Computed values

Within DFT (LDA), KScSiO4 [P63] (remark: doubtful: it includes the strain energy of another functional's geometry) is found to have an E_form of -3.12 eV per atom.